DFT results

Crystal  System  Theory  Remark  Result
alpha-quartz silicon(IV) oxide  C-Ge pair (C_Si–Ge_Si), q = +1, S = 1/2, approximately C1 symmetry  DD-PBE0 on HSE06 geometries  -  integrated spin density summed over all C sites 0.00 electrons; integrated spin density summed over all Ge sites 0.00 electrons; integrated spin density summed over all O sites 1.00 electrons; integrated spin density summed over all Si sites 0.00 electrons
amorphous ternary oxide containing indium and zinc in a mole ratio of 2 to 1  In atom (bonded to 6 O; 3.34 Å from the defect) at an O vacancy (charge 0; the missing O was bonded to 3 In and 1 Zn; nearest metals In at 1.7 Å, Zn at 1.8 Å, In at 2.2 Å, In at 3.0 Å and In at 3.3 Å)  HSE06 on r2SCAN geometries  such values missed their lab check, which had only other elements; a learned potential made the glass; it may ionize in a larger cell  quadrupole coupling constant C_Q of ¹¹⁵In 88 MHz
layered hexagonal (held flat) GaN with Ca on 4.17% of the cation sites and Zr on 4.17% of the cation sites  stress-free, one quasi-random Ga44Ca2Zr2N48 cell  r2SCAN+rVV10  -  effective coordination number of nitrogen 3.6; average bond length of N 1.962 Å
bare Mo(110)  full inhibitor layer of 1,3-diisopropylimidazol-2-ylidene (bound by IiPr → C9H15N2* + ½ H2), 1.54 nm² cell, 2.0 molecules per nm²  r2SCAN+rVV10  this method missed its lab check on layers' densities and losses  mean reaction energy per molecule -2.94 eV; reaction energy for re-adsorption of the most weakly bound molecule -2.35 eV
one Ru atom on free-standing monolayer 1H-MoS2 with one S vacancy in the upper face, at 4% biaxial tension  -  HSE06+rVV10 on r2SCAN+rVV10 geometries  not checked against measurements; from below, a trap on the path costs more to leave  penetration barrier from above, relative to the landing site 2.24 eV; permeation barrier through the sheet from the lower side, relative to the adsorption site where the atom lands 0.67 eV
CO adsorbed on Rh(211) already carrying 7.5 O adatoms per square nanometre  simulation cell of 1.07 nm² in the surface plane  rev-vdW-DF2  -  d_min(C–Rh), adsorbate C to surface Rh 1.97 Å; intra-adsorbate C–O bond length 1.17 Å
atomic O adsorbed on bare tetragonal W2N(001), of the β-Mo2N type  coverage of 0.68 nm⁻²  r2SCAN+rVV10  the surface is metastable, as it has a lower form  distortion energy of the surface on adsorption 1.14 eV; interaction energy between the distorted adsorbate and distorted surface -7.83 eV; ΔEc,nl on adsorption (nonlocal dispersion term) -0.06 eV; ZPE change on adsorption 0.08 eV; maximum harmonic frequency of the adsorbate 921 cm⁻¹
reaction cyclo[CH(SiI₂)CHCHCHCH]* → cyclo[CH(SiI)CHCHCHCH]* + I* on Si-terminated CoSi₂(111)  -  rev-vdW-DF2  this method missed its lab check; the saddle has no imaginary mode on a rigid slab  activation energy (Ea) relative to the adsorbed reactant state 0.06 eV
Cu(100), with half a layer of Cl in fourfold hollows (c(2×2))  H2 adsorbed, lateral cell area: 1.01 nm²  transition-state theory on rev-vdW-DF2//r2SCAN+rVV10  not checked against measurements  log10 of the molecular desorption rate constant in s⁻¹ at 150 °C 12.0; log10 of the molecular desorption rate constant in s⁻¹ at 250 °C 11.9; log10 of the molecular desorption rate constant in s⁻¹ at 350 °C 11.9; log10 of the molecular desorption rate constant in s⁻¹ at 450 °C 11.8
reaction TiBr4(g) + 11/6 (CH3)2NNH2(g) → TiN(s) + 11/6 CH3NCH2(g) + 1/6 N2(g) + 4 HBr(g) + 1/2 NH3(g)  -  optB88-vdW//rev-vdW-DF2  this method missed its lab check, putting depositions too far uphill  reaction energy from total electronic energies 1.72 eV; thermodynamic driving force as ΔG of reaction at 200 °C, each gas at 1 bar -1.35 eV; thermodynamic driving force as ΔG of reaction at 300 °C, each gas at 1 bar -1.86 eV; thermodynamic driving force as ΔG of reaction at 400 °C, each gas at 1 bar -2.37 eV
a-InGaZnO₄ (cooling rate 270 K/ps)  Ga atom (bonded to 5 O; to 4 O without the defect; 2.65 Å from the defect) at interstitial H (charge -1; as a hydroxyl; nearest metals Ga at 2.6 Å, Zn at 2.6 Å, Ga at 2.7 Å, Zn at 2.7 Å and In at 3.0 Å)  LAK on r2SCAN geometries  such values missed their lab check; a learned potential made the glass; it may ionize in a larger cell; metals trap two of the electrons, and in HSE06 such forms are almost never as stable as charge +1; includes a lasting rearrangement of the glass; the sign means little, as η is near 1  NQCC C_Q for Ga-71 9.4 MHz
gas-phase reaction HfCp2Cl2 → HfCp2Cl + Cl  -  a collision-limit estimate on CCSD(T)//PBE0-D3(BJ)  not checked against measurements  maximum possible log10 k∞ at 200 °C, k∞ in s⁻¹ -32.5; maximum possible log10 k∞ at 300 °C, k∞ in s⁻¹ -23.9; maximum possible log10 k∞ at 400 °C, k∞ in s⁻¹ -17.8
amorphous HfO₂ surface with an OH density of 6.7 nm⁻²  reaction Hf(NMe2)4 → HfC8H24N4(H)* (in which the surface's O-H bond parts, with what it took from the surface in brackets; Hf(NMe2)4 = tetrakis(dimethylamido)hafnium) at a full inhibitor layer of hexamethyldisilazane (bound by SiMe3(NHSiMe3) + H* → SiC3H9* + SiC3H11N; 2.5 per nm²), A = 1.19 nm², P = 10 Pa  transition-state theory on ωB97M-V//r2SCAN+rVV10  not checked against measurements; a product has no bond to the surface, and might desorb; one patch of a glass that a learned potential made; the product can fall back, so it assumes a further step that takes 1 s; with estimated vibrations  log10(r_net / s⁻¹) per site at 150 °C, competing reactions neglected -12.0; log10(r_net / s⁻¹) per site at 250 °C, competing reactions neglected -13.7; log10(r_net / s⁻¹) per site at 350 °C, competing reactions neglected -14.8
gas-phase ion-pair formation e⁻ + Se(vinyl) → Se⁻ + C2H3⁺ + e⁻  -  B2GP-PLYP-D3(BJ)//ωB97X-D3(BJ)  not checked against measurements  thermochemical onset at 0 K 9.80 eV
tetragonal P42/nmc ZrO₂  σij = 0 for all components  DFT-r2SCAN  the same calculation in r2SCAN+rVV10 missed its lab check  ⟨ε^S⟩, static relative permittivity 56.8; lowest principal static dielectric constant at constant strain 18.0; intermediate principal static κ at fixed strain 75.4; largest principal static dielectric constant at fixed strain 76.9
the gas-phase dissociative electron attachment e⁻ + GeHMe2Cl → GeHMeCl + CH3⁻  -  PBE0-D3(BJ)//ωB97X-D3(BJ)  not checked against measurements  thermochemical onset at 0 K 3.38 eV